Relaxed structures from a DFT study of the N vacancy at the threading edge (a-type) dislocation in GaN (P63mc)

They can include metastable forms and reference structures, such as a clean host or a free molecule. Learned potentials proposed many of the starting structures, and made any amorphous part.

The defect in the dipole's cell (Ga340N339, charge +3), relaxed in r2SCAN:
679
Lattice="27.1075 0 -0.0001 1.6682 27.6389 -0.0003 0 0 10.3674" pbc="T T T"
Ga 16.17 0.241 0.007
Ga 19.532 0.183 0.005
Ga 22.926 0.292 0.001
Ga 26.319 0.448 -0.001
Ga 12.743 0.455 0.008
Ga 5.977 0.718 -0.001
Ga 9.339 0.657 0.003
Ga 17.873 2.912 -0.001
Ga 14.533 3.015 0
Ga 11.127 3.23 -0.001
Ga 18.018 8.38 -0.001
Ga 14.913 8.487 0
Ga 19.6 11.126 0.001
Ga 16.537 11.213 0.004
Ga 13.543 11.437 -0.001
Ga 18.076 13.919 0.007
Ga 21.126 13.889 0
Ga 15.109 14.188 0.001
Ga 12.13 14.438 0.002
Ga 13.686 17.174 0.011
Ga 10.654 17.34 0.004
Ga 20.881 19.445 0.012
Ga 23.823 19.798 0
Ga 15.372 19.909 0.025
Ga 26.871 19.971 -0.001
Ga 12.278 20.07 0.008
Ga 9.159 20.159 0.002
Ga 21.572 22.411 0.002
Ga 24.939 22.624 -0.001
Ga 14.08 22.748 0.02
Ga 7.617 22.914 0
Ga 10.851 22.871 0.007
Ga 19.515 25.07 0.026
Ga 22.996 25.193 0.009
Ga 16.001 25.343 0.023
Ga 26.403 25.367 0.002
Ga 2.653 25.512 -0.001
Ga 12.621 25.522 0.008
Ga 5.986 25.618 -0.001
Ga 9.295 25.625 0.003
Ga 17.191 22.663 0.157
N 18.017 8.39 1.947
N 21.153 8.377 1.945
N 14.914 8.505 1.946
N 24.287 8.463 1.942
N 27.385 8.632 1.937
N 11.889 8.72 1.939
N 3.289 8.853 1.923
N 9.054 9.119 1.894
N 6.106 9.226 1.876
N 19.601 11.146 1.941
N 16.55 11.237 1.943
N 22.665 11.196 1.937
N 25.695 11.374 1.936
N 13.563 11.467 1.941
N 1.586 11.59 1.93
N 10.631 11.766 1.925
N 4.529 11.86 1.913
N 7.598 11.932 1.913
N 18.089 13.941 1.937
N 21.113 13.913 1.931
N 24.104 14.118 1.936
N 15.133 14.21 1.944
N 27.095 14.338 1.934
N 12.164 14.472 1.941
N 2.98 14.554 1.927
N 9.13 14.636 1.931
N 6.043 14.661 1.926
N 19.58 16.612 1.921
N 22.515 16.838 1.93
N 25.494 17.085 1.939
N 1.408 17.273 1.935
N 4.481 17.392 1.935
N 7.584 17.423 1.938
N 10.677 17.36 1.944
N 20.703 19.531 1.935
N 23.768 19.815 1.94
N 26.849 19.978 1.942
N 2.866 20.103 1.942
N 6.017 20.169 1.944
N 9.17 20.161 1.948
N 19.527 0.141 1.973
N 16.176 0.194 1.975
N 22.918 0.252 1.964
N 12.764 0.401 1.972
N 26.314 0.408 1.959
N 2.597 0.57 1.961
N 9.352 0.624 1.972
N 5.983 0.691 1.968
N 17.871 2.884 1.963
N 21.185 2.886 1.96
N 14.539 2.981 1.966
N 24.535 2.989 1.957
N 0.805 3.138 1.956
N 11.137 3.191 1.968
N 4.219 3.318 1.963
N 7.679 3.44 1.978
N 19.543 5.607 1.954
N 22.805 5.644 1.952
N 16.283 5.655 1.957
N 12.987 5.794 1.962
N 26.096 5.76 1.951
N 2.318 5.933 1.954
N 9.593 6.069 1.971
N 5.743 6.206 1.964
N 16.71 16.949 1.951
N 13.72 17.199 1.956
N 15.435 19.899 1.973
N 12.3 20.079 1.952
N 17.435 22.424 1.984
N 21.639 22.407 1.958
N 24.955 22.606 1.954
N 14.133 22.699 1.973
N 28.222 22.751 1.951
N 4.374 22.86 1.952
N 7.622 22.899 1.955
N 10.868 22.851 1.962
N 19.527 25.009 1.997
N 16.052 25.249 1.984
N 22.987 25.152 1.974
N 26.395 25.329 1.961
N 2.649 25.48 1.958
N 12.644 25.478 1.971
N 5.986 25.592 1.96
N 9.304 25.598 1.965
Ga 19.527 2.009 2.592
Ga 16.189 2.063 2.594
Ga 22.886 2.099 2.59
Ga 26.261 2.244 2.589
Ga 12.797 2.257 2.596
Ga 2.549 2.411 2.591
Ga 9.368 2.487 2.598
Ga 5.964 2.554 2.595
Ga 17.902 4.732 2.591
Ga 21.182 4.733 2.589
Ga 14.603 4.829 2.591
Ga 24.481 4.827 2.586
Ga 0.7 4.971 2.585
Ga 11.234 5.033 2.596
Ga 4.098 5.158 2.589
Ga 7.71 5.303 2.633
Ga 19.58 7.444 2.591
Ga 16.425 7.491 2.593
Ga 22.747 7.481 2.589
Ga 13.314 7.622 2.594
Ga 25.899 7.593 2.586
Ga 1.885 7.749 2.585
Ga 10.288 7.842 2.593
Ga 4.873 7.955 2.583
Ga 18.049 10.212 2.595
Ga 21.149 10.201 2.592
Ga 14.983 10.333 2.595
Ga 24.237 10.291 2.588
Ga 27.273 10.468 2.584
Ga 11.987 10.559 2.588
Ga 3.157 10.684 2.579
Ga 9.068 10.919 2.585
Ga 6.076 11.001 2.578
Ga 19.598 12.945 2.598
Ga 16.535 13.043 2.6
Ga 22.673 13.005 2.591
Ga 25.678 13.205 2.585
Ga 13.552 13.296 2.592
Ga 1.559 13.424 2.581
Ga 10.593 13.577 2.59
Ga 4.538 13.662 2.582
Ga 7.576 13.726 2.584
Ga 18.051 15.706 2.608
Ga 21.141 15.683 2.591
Ga 24.105 15.935 2.591
Ga 15.083 16.012 2.599
Ga 27.08 16.171 2.584
Ga 12.13 16.292 2.6
Ga 2.981 16.373 2.584
Ga 9.105 16.449 2.591
Ga 6.038 16.475 2.586
Ga 22.457 18.63 2.582
Ga 25.404 18.913 2.59
Ga 13.736 19.029 2.604
Ga 1.353 19.1 2.585
Ga 4.46 19.217 2.585
Ga 7.584 19.247 2.589
Ga 10.692 19.185 2.596
Ga 23.442 21.625 2.602
Ga 15.728 21.744 2.608
Ga 26.656 21.801 2.587
Ga 2.78 21.932 2.585
Ga 12.444 21.912 2.6
Ga 6.005 22 2.587
Ga 9.222 21.993 2.592
Ga 17.733 24.249 2.605
Ga 21.321 24.271 2.604
Ga 24.761 24.438 2.594
Ga 14.28 24.55 2.597
Ga 28.124 24.582 2.589
Ga 4.343 24.697 2.588
Ga 7.639 24.739 2.591
Ga 10.935 24.694 2.595
Ga 19.509 26.919 2.601
Ga 22.925 27.012 2.593
Ga 16.094 27.112 2.595
Ga 26.329 27.166 2.591
Ga 2.608 27.317 2.59
Ga 12.677 27.334 2.596
Ga 5.978 27.439 2.59
Ga 9.316 27.45 2.593
Ga 7.545 8.42 2.709
Ga 19.641 18.249 2.732
Ga 16.541 18.632 2.737
Ga 20.425 21.227 2.763
N 26.256 2.272 4.548
N 17.904 4.745 4.549
N 21.181 4.748 4.546
N 24.475 4.846 4.542
N 0.689 4.992 4.543
N 16.432 7.493 4.538
N 19.581 7.45 4.538
N 22.742 7.486 4.535
N 13.329 7.614 4.534
N 25.886 7.592 4.529
N 1.858 7.737 4.522
N 10.314 7.818 4.523
N 4.83 7.926 4.508
N 7.533 8.132 4.509
N 18.045 10.216 4.535
N 21.148 10.204 4.532
N 14.976 10.325 4.534
N 24.238 10.285 4.528
N 11.977 10.542 4.529
N 27.275 10.451 4.524
N 3.16 10.667 4.516
N 9.05 10.873 4.505
N 6.085 10.965 4.493
N 16.519 13.046 4.535
N 19.593 12.958 4.533
N 22.675 13.004 4.525
N 25.688 13.186 4.525
N 13.54 13.285 4.533
N 1.57 13.406 4.522
N 4.549 13.642 4.513
N 10.578 13.555 4.524
N 7.573 13.707 4.513
N 18.037 15.73 4.525
N 21.129 15.707 4.513
N 24.11 15.916 4.527
N 15.097 16.034 4.535
N 27.086 16.154 4.527
N 12.128 16.278 4.539
N 2.989 16.359 4.524
N 9.102 16.435 4.528
N 6.041 16.463 4.524
N 22.478 18.605 4.495
N 25.406 18.9 4.531
N 13.767 19.015 4.542
N 1.354 19.091 4.532
N 4.462 19.212 4.532
N 7.588 19.242 4.535
N 10.699 19.174 4.541
N 26.626 21.802 4.547
N 2.77 21.938 4.543
N 6.006 22.005 4.544
N 9.229 21.994 4.549
N 4.342 24.713 4.55
N 19.527 2.024 4.557
N 16.188 2.08 4.56
N 22.884 2.122 4.551
N 12.794 2.287 4.56
N 2.547 2.44 4.553
N 9.366 2.509 4.567
N 5.966 2.575 4.564
N 14.609 4.846 4.552
N 11.238 5.059 4.559
N 4.091 5.183 4.553
N 7.7 5.315 4.588
N 19.526 18.372 4.581
N 16.755 18.795 4.606
N 20.181 21.173 4.62
N 23.361 21.607 4.561
N 15.678 21.725 4.563
N 12.448 21.9 4.558
N 21.306 24.243 4.576
N 17.717 24.324 4.569
N 24.741 24.445 4.559
N 14.279 24.571 4.567
N 28.113 24.6 4.551
N 10.941 24.706 4.558
N 7.644 24.752 4.552
N 19.509 26.924 4.575
N 22.919 27.027 4.56
N 16.088 27.154 4.562
N 26.322 27.191 4.552
N 2.605 27.344 4.552
N 12.675 27.359 4.562
N 5.98 27.461 4.555
N 9.318 27.469 4.559
Ga 6.122 9.171 5.149
Ga 16.171 0.24 5.192
Ga 19.533 0.183 5.188
Ga 22.928 0.295 5.185
Ga 26.32 0.449 5.183
Ga 12.743 0.456 5.19
Ga 2.599 0.606 5.182
Ga 5.977 0.718 5.183
Ga 9.339 0.658 5.186
Ga 17.873 2.912 5.183
Ga 21.192 2.915 5.181
Ga 14.534 3.015 5.183
Ga 24.54 3.021 5.178
Ga 0.806 3.173 5.177
Ga 11.127 3.23 5.182
Ga 4.218 3.357 5.176
Ga 7.671 3.456 5.181
Ga 19.547 5.617 5.179
Ga 16.286 5.664 5.179
Ga 22.808 5.656 5.175
Ga 12.988 5.805 5.175
Ga 26.094 5.772 5.171
Ga 2.312 5.944 5.164
Ga 9.582 6.087 5.168
Ga 5.747 6.247 5.159
Ga 18.018 8.379 5.183
Ga 21.156 8.368 5.18
Ga 14.912 8.485 5.184
Ga 24.291 8.45 5.176
Ga 27.382 8.612 5.174
Ga 11.887 8.692 5.181
Ga 3.278 8.829 5.17
Ga 9.01 9.057 5.162
Ga 19.601 11.123 5.187
Ga 16.536 11.207 5.189
Ga 22.678 11.171 5.182
Ga 25.712 11.344 5.176
Ga 13.539 11.43 5.184
Ga 1.598 11.562 5.172
Ga 10.598 11.727 5.175
Ga 4.544 11.829 5.167
Ga 7.587 11.902 5.169
Ga 18.074 13.904 5.2
Ga 21.132 13.884 5.189
Ga 24.136 14.075 5.181
Ga 15.094 14.164 5.194
Ga 27.121 14.305 5.175
Ga 12.125 14.435 5.187
Ga 2.998 14.529 5.174
Ga 6.043 14.642 5.174
Ga 9.108 14.611 5.179
Ga 19.593 16.544 5.202
Ga 22.564 16.786 5.191
Ga 16.659 16.856 5.221
Ga 25.529 17.051 5.181
Ga 13.674 17.169 5.204
Ga 1.43 17.252 5.179
Ga 10.648 17.339 5.189
Ga 4.488 17.379 5.178
Ga 7.575 17.411 5.18
Ga 20.979 19.494 5.172
Ga 23.84 19.79 5.188
Ga 15.3 19.931 5.226
Ga 26.878 19.97 5.182
Ga 2.876 20.101 5.18
Ga 12.264 20.068 5.198
Ga 6.015 20.169 5.181
Ga 9.154 20.159 5.186
Ga 21.619 22.429 5.201
Ga 24.956 22.624 5.183
Ga 14.071 22.755 5.209
Ga 28.227 22.771 5.182
Ga 4.375 22.877 5.181
Ga 7.616 22.914 5.184
Ga 10.848 22.872 5.191
Ga 19.522 25.067 5.212
Ga 23 25.2 5.194
Ga 16 25.348 5.209
Ga 26.405 25.369 5.186
Ga 2.655 25.513 5.183
Ga 12.62 25.524 5.193
Ga 5.986 25.618 5.183
Ga 9.294 25.626 5.186
Ga 17.169 22.678 5.34
Ga 18.302 19.568 5.423
N 22.919 0.253 7.148
N 26.314 0.409 7.143
N 2.597 0.571 7.145
N 17.872 2.885 7.146
N 21.185 2.886 7.144
N 14.539 2.983 7.15
N 24.536 2.989 7.14
N 0.805 3.139 7.14
N 4.219 3.319 7.146
N 19.543 5.607 7.138
N 22.805 5.643 7.136
N 16.283 5.655 7.141
N 12.986 5.794 7.146
N 26.096 5.759 7.135
N 2.319 5.932 7.138
N 5.743 6.206 7.148
N 18.017 8.389 7.131
N 21.153 8.376 7.128
N 14.913 8.503 7.13
N 24.289 8.459 7.125
N 27.386 8.63 7.121
N 11.887 8.718 7.123
N 3.29 8.852 7.107
N 9.053 9.117 7.077
N 6.106 9.225 7.059
N 19.601 11.144 7.125
N 16.548 11.234 7.127
N 22.669 11.189 7.121
N 25.699 11.368 7.119
N 13.557 11.46 7.126
N 1.588 11.587 7.113
N 10.629 11.763 7.108
N 4.53 11.859 7.096
N 7.597 11.931 7.096
N 18.086 13.939 7.126
N 21.127 13.901 7.117
N 24.115 14.103 7.119
N 15.116 14.196 7.133
N 27.101 14.334 7.118
N 12.157 14.467 7.125
N 2.982 14.553 7.111
N 9.127 14.633 7.115
N 6.042 14.66 7.11
N 19.607 16.54 7.09
N 22.548 16.815 7.124
N 16.659 16.879 7.136
N 25.513 17.078 7.123
N 13.703 17.195 7.143
N 1.417 17.272 7.119
N 4.483 17.392 7.119
N 7.582 17.422 7.121
N 10.667 17.357 7.129
N 20.995 19.465 7.071
N 23.853 19.807 7.128
N 15.31 19.912 7.143
N 26.884 19.981 7.124
N 2.877 20.105 7.125
N 12.268 20.075 7.14
N 6.017 20.17 7.127
N 9.158 20.162 7.132
N 24.974 22.612 7.139
N 28.229 22.755 7.136
N 4.376 22.862 7.136
N 7.619 22.901 7.139
N 10.856 22.856 7.145
N 26.397 25.332 7.145
N 2.65 25.482 7.142
N 5.986 25.594 7.144
N 9.301 25.601 7.149
N 19.527 0.143 7.157
N 16.175 0.198 7.16
N 12.758 0.411 7.155
N 9.349 0.627 7.155
N 5.982 0.692 7.152
N 11.135 3.194 7.152
N 7.677 3.441 7.162
N 9.591 6.069 7.155
N 21.691 22.424 7.152
N 17.343 22.496 7.161
N 14.101 22.715 7.159
N 19.522 25.008 7.182
N 22.987 25.155 7.16
N 16.035 25.277 7.169
N 12.637 25.486 7.155
N 18.27 19.543 7.318
Ga 19.67 18.275 7.711
Ga 19.527 2.009 7.776
Ga 16.189 2.065 7.778
Ga 22.886 2.099 7.774
Ga 26.261 2.245 7.773
Ga 12.794 2.262 7.78
Ga 2.549 2.412 7.775
Ga 9.367 2.49 7.782
Ga 5.964 2.555 7.779
Ga 17.902 4.733 7.774
Ga 21.182 4.733 7.772
Ga 14.603 4.83 7.775
Ga 24.481 4.827 7.77
Ga 0.7 4.971 7.769
Ga 11.233 5.035 7.78
Ga 4.098 5.158 7.773
Ga 7.709 5.303 7.816
Ga 19.58 7.444 7.775
Ga 16.425 7.491 7.777
Ga 22.748 7.48 7.772
Ga 13.313 7.621 7.778
Ga 25.9 7.591 7.77
Ga 1.886 7.748 7.769
Ga 10.287 7.841 7.778
Ga 4.873 7.955 7.766
Ga 18.049 10.213 7.779
Ga 21.15 10.2 7.776
Ga 14.981 10.332 7.779
Ga 24.24 10.287 7.772
Ga 27.276 10.465 7.768
Ga 11.984 10.556 7.773
Ga 3.158 10.682 7.762
Ga 9.066 10.918 7.769
Ga 6.075 11 7.762
Ga 19.6 12.948 7.78
Ga 16.53 13.044 7.784
Ga 22.68 12.996 7.776
Ga 25.685 13.197 7.769
Ga 13.545 13.289 7.778
Ga 1.563 13.421 7.765
Ga 10.589 13.575 7.774
Ga 4.539 13.66 7.766
Ga 7.574 13.724 7.768
Ga 18.05 15.718 7.801
Ga 21.153 15.676 7.79
Ga 24.125 15.919 7.772
Ga 15.076 16.009 7.796
Ga 27.091 16.166 7.768
Ga 12.123 16.289 7.782
Ga 2.986 16.371 7.768
Ga 9.1 16.446 7.775
Ga 6.037 16.473 7.769
Ga 22.54 18.611 7.797
Ga 16.61 18.684 7.75
Ga 25.449 18.91 7.775
Ga 13.721 19.03 7.802
Ga 1.371 19.1 7.77
Ga 4.464 19.217 7.77
Ga 7.58 19.247 7.773
Ga 10.678 19.183 7.781
Ga 20.519 21.13 7.81
Ga 23.472 21.614 7.779
Ga 15.686 21.736 7.777
Ga 26.666 21.801 7.77
Ga 2.783 21.933 7.769
Ga 12.429 21.908 7.78
Ga 6.004 22.001 7.771
Ga 9.216 21.994 7.776
Ga 17.707 24.269 7.79
Ga 21.319 24.265 7.791
Ga 24.762 24.44 7.776
Ga 14.272 24.558 7.78
Ga 28.125 24.584 7.772
Ga 4.343 24.698 7.772
Ga 7.638 24.74 7.774
Ga 10.931 24.696 7.778
Ga 19.509 26.919 7.782
Ga 22.925 27.013 7.777
Ga 16.087 27.127 7.78
Ga 26.33 27.167 7.775
Ga 2.608 27.318 7.774
Ga 12.674 27.339 7.78
Ga 5.977 27.44 7.774
Ga 9.315 27.452 7.777
Ga 7.545 8.418 7.893
Ga 18.406 19.843 9.407
N 19.57 18.344 9.626
N 19.527 2.023 9.741
N 16.188 2.081 9.744
N 22.882 2.119 9.735
N 12.794 2.287 9.745
N 26.256 2.272 9.732
N 2.546 2.44 9.737
N 5.966 2.575 9.748
N 17.904 4.746 9.733
N 21.181 4.748 9.73
N 14.608 4.847 9.735
N 24.475 4.845 9.726
N 0.688 4.992 9.727
N 11.238 5.059 9.743
N 4.09 5.183 9.736
N 16.432 7.494 9.722
N 19.58 7.45 9.722
N 22.742 7.486 9.718
N 13.33 7.615 9.718
N 25.885 7.592 9.713
N 1.858 7.737 9.706
N 10.316 7.819 9.708
N 4.83 7.926 9.692
N 7.534 8.133 9.693
N 18.045 10.217 9.72
N 21.147 10.205 9.717
N 14.977 10.327 9.719
N 24.237 10.286 9.713
N 11.98 10.546 9.714
N 27.274 10.452 9.709
N 3.16 10.667 9.7
N 9.051 10.874 9.69
N 6.086 10.965 9.677
N 19.591 12.96 9.715
N 22.673 13.005 9.712
N 16.522 13.051 9.719
N 25.686 13.188 9.71
N 13.549 13.296 9.721
N 1.569 13.406 9.707
N 4.549 13.643 9.697
N 10.581 13.557 9.708
N 7.574 13.707 9.697
N 18.038 15.744 9.726
N 21.118 15.709 9.715
N 24.108 15.919 9.71
N 15.128 16.062 9.739
N 27.084 16.156 9.712
N 12.136 16.28 9.723
N 2.989 16.36 9.708
N 9.106 16.436 9.713
N 6.042 16.463 9.708
N 22.458 18.627 9.733
N 16.78 18.835 9.708
N 25.398 18.904 9.722
N 1.351 19.093 9.719
N 4.461 19.213 9.718
N 7.59 19.242 9.72
N 10.705 19.176 9.728
N 20.065 21.115 9.659
N 23.324 21.607 9.741
N 26.614 21.802 9.732
N 2.767 21.938 9.728
N 12.452 21.902 9.741
N 6.005 22.005 9.728
N 9.23 21.994 9.733
N 24.736 24.443 9.742
N 28.11 24.599 9.735
N 4.341 24.713 9.734
N 10.941 24.706 9.742
N 7.643 24.752 9.736
N 22.914 27.02 9.744
N 16.088 27.153 9.75
N 26.32 27.189 9.737
N 2.604 27.343 9.736
N 12.676 27.358 9.747
N 5.979 27.46 9.739
N 9.318 27.469 9.743
N 9.367 2.509 9.751
N 7.7 5.316 9.772
N 13.787 19.025 9.752
N 15.694 21.722 9.751
N 21.287 24.228 9.763
N 17.714 24.322 9.763
N 14.28 24.569 9.752
N 19.508 26.924 9.757
Ga 2.312 5.944 10.348
Ga 5.747 6.247 10.344
Ga 9.01 9.058 10.346
Ga 6.122 9.171 10.333
Ga 2.599 0.606 10.365
Ga 21.191 2.915 10.364
Ga 24.54 3.02 10.362
Ga 0.806 3.172 10.361
Ga 4.217 3.356 10.36
Ga 7.672 3.456 10.364
Ga 19.547 5.618 10.362
Ga 16.286 5.665 10.363
Ga 22.808 5.656 10.359
Ga 12.988 5.806 10.358
Ga 26.094 5.772 10.355
Ga 9.583 6.088 10.352
Ga 21.156 8.369 10.364
Ga 24.29 8.451 10.36
Ga 27.382 8.612 10.358
Ga 11.888 8.695 10.365
Ga 3.278 8.829 10.354
Ga 22.677 11.173 10.365
Ga 25.711 11.345 10.36
Ga 1.597 11.562 10.356
Ga 10.6 11.729 10.359
Ga 4.544 11.83 10.351
Ga 7.588 11.903 10.353
Ga 24.133 14.078 10.364
Ga 27.119 14.306 10.359
Ga 2.998 14.529 10.358
Ga 6.044 14.642 10.358
Ga 9.11 14.612 10.363
Ga 19.585 16.612 10.356
Ga 22.557 16.789 10.364
Ga 16.702 16.963 10.359
Ga 25.525 17.053 10.364
Ga 1.429 17.252 10.363
Ga 4.488 17.379 10.362
Ga 7.576 17.411 10.364
Ga 2.875 20.102 10.365
Ga 6.016 20.169 10.365
Ga 28.221 22.77 10.365
Ga 4.374 22.876 10.365
